crystal, space group, system, functional, remark, static dielectric constant
Ba2InO3Br, P4/nmm, -1% biaxial strain in the (001) plane, r2SCAN, -, 17.5
OsRb2O2F4, "C2/m, #12", sheared by +2.25% between the [010] and [100] axes, r2SCAN+D3(BJ)-ATM, -, 7.0
AlTlLi2Se4, "I-4, #82", -1% (001) biaxial strain, PBEsol, -, 10.5
TaCoGe, F-43m, -, PBEsol, -, 29.0
MgAg2SnS4, P-42m, -, r2SCAN+D3(BJ)-ATM, doubtful, 8.4
Na2KCsSe2, "P4mm, #99", -, PBEsol, -, 10.0
AgCuSc2Se4, "Cm, #8", at a pressure of 3 GPa, r2SCAN, doubtful, 17.6
Cs2TeCl4I2, I4/mmm, at 4.5 GPa, r2SCAN+D3(BJ)-ATM, -, 8.1